First-principles data

| Formula | Symmetry | Case | Theory | Remark | Result |
|---|---|---|---|---|---|
| alpha-alumina | - | C_O-C_Al | r²SCAN | the host may rearrange around C_Al–C_O(+4); a level of C_Al–C_O may be missing | trap level Et − Ev (3+/4+) 0.56 eV |
| BaRuO4 | P21/c | (011) surface, ending in O over O and BaRu | r²SCAN | - | displacement of surface oxygen atoms away from the middle of the slab -0.03 Å |
| (110) Ir2S4Zn surface | Fd-3m | ZnIrS2-terminated, with S beneath, from the bulk band edges | HSE06 | - | valence band maximum below the vacuum level 5.95 eV |
| Bi3NbO7 | C2221 | (010) surface, ending in O (out of 4 O) over 2 Bi, 3 O (out of 4 O) and 2 O, from the bulk band edges | HSE06 | - | valence band maximum below the vacuum level 5.47 eV |